Computed values

Sn2NiCu5 (R3m) by DFT-PBEsol → volume 13.6 Å³ per atom
Tl3AsS3 (R3m), under biaxial strain of -1.6% in the (0001) plane by vdW-DF-cx → energy relative to the unstrained cell 1.864 meV/atom, mean in-plane stress, positive in tension -0.733 GPa
2H-TaS2 by mBEEF → theoretical band gap 0.00 eV
SnZnSeTe (Amm2) by r2SCAN+rVV10 → volume 26.7 Å³ per atom
NaCrHfTe4 (Cm), spins alternating (110) planes by DFT-HSE06 → net moment 0.00 μB per atom
InAuS2 (P42/m), under biaxial strain of +1% in the (001) plane by MGGAC (remark: doubtful) → hole mass (harmonic mean over directions) 1.569 m_e
hexagonal FeGe (P6/mmm), +2.4% uniaxial strain along [11-20] by DFT-PBEsol → net moment 0.64 μB per atom [measured: unstrained FeGe (B20, P213): saturation moment per atom 0.5 μB (bulk, field-saturated helimagnet)]
MoRu6 (C2/m) by DFT-r2SCAN → shortest distance from Mo to its first shell of neighbours 2.705 Å, longest distance from Mo to its first shell of neighbours 2.710 Å